Calculated properties

r2SCAN+U gives CoCrO₄ (Cmcm, No. 63) an E_form of -1.59 eV atom⁻¹.
r2SCAN gives AgBaF₆Ga (P312, No. 149) an E_form of -2.95 eV atom⁻¹.
r2SCAN gives Nd₂O₇Pt₂ (Fd-3m, No. 227) an E_form of -2.12 eV atom⁻¹.
r2SCAN predicts that 6H-perovskite Ba₃CaO₉Sb₂ has an E_form of -2.59 eV atom⁻¹.
r2SCAN+rVV10 gives Ga₂Mg₂S₅ (P-3m1, No. 164) an E_form of -1.22 eV atom⁻¹.
r2SCAN predicts that AlF₆H₈N₂Na (Fm-3m, No. 225) has an E_form of -1.84 eV atom⁻¹.
r2SCAN+rVV10 predicts that F₈O₂SrV₂ (C2/m, No. 12) has an E_form of -3.27 eV atom⁻¹.
r2SCAN+U gives CrNbO₄ (C2/m, No. 12) an E_form of -2.75 eV atom⁻¹.